crystal	case	method	remark	log10 of the net rate per site in s⁻¹, ignoring competing reactions (150 °C)	log10 of the net rate per site in s⁻¹, ignoring competing reactions (250 °C)	log10 of the net rate per site in s⁻¹, ignoring competing reactions (350 °C)	log10 of the net rate per site in s⁻¹, ignoring competing reactions (450 °C)
clean (110) surface of tungsten	reaction C11H26NSi* + H2O → C11H27NOSi + H* at a full inhibitor layer of (dimethylamino)dimethyl(octyl)silane (bound by SiMe2(nOct)(NMe2) → SiC11H26N* + CH3*; 1.3 per nm²), A = 1.48 nm², P = 10 Pa	transition-state theory on rev-vdW-DF2//r²SCAN+rVV10	r2SCAN+rVV10 missed its lab check on layers' densities and losses; crowded by its periodic images; the adsorbed and transition states count from slightly different forms of the surface; the loss may only thin the layer; the reference surface relaxed to a lower form	-11.6	-9.2	-7.5	-6.3